DFT results

At the rev-vdW-DF2 level, MoOBr3(ads) on Mo3Si(110) with Si termination (remark: some starts fell apart, so it may be short-lived) shows a zero-point energy change on adsorption of 0.03 eV, a net Bader charge on the adsorbate of -1.93 e, a work function change on adsorption (one adsorbate per 1.35 nm²) of 0.45 eV and a highest harmonic wavenumber of the adsorbate of 587 cm-1. At the optB88-vdW//rev-vdW-DF2 level, SiCl4_ads on rhodium (111) (remark: the same calculation in rev-vdW-DF2 missed its lab check on binding energies) shows a harmonic free energy of adsorption at 10 Pa (200 °C) of 0.51 eV, a harmonic free energy of adsorption at 10 Pa (300 °C) of 0.74 eV and a harmonic free energy of adsorption at 10 Pa (400 °C) of 0.96 eV. According to rev-vdW-DF2, BH2N(C(CH3)(NCH3))(CH3)/Co(0001) has a zero-point energy change on adsorption of 0.01 eV, a net Bader charge on the adsorbate of -0.38 e, a work function change on adsorption (one adsorbate per 0.85 nm²) of -1.88 eV and a highest harmonic wavenumber of the adsorbate of 3085 cm-1. At the B3LYP-D4/C-PCM with no outer waters level, the aqueous [Fe(C2H3O2)2(H2O)4]⁺ ion (octahedral, sextet, ligand bound by 2 carboxyl O; ligand, in any protonation state: acetate) shows a highest harmonic wavenumber of 3804 cm-1.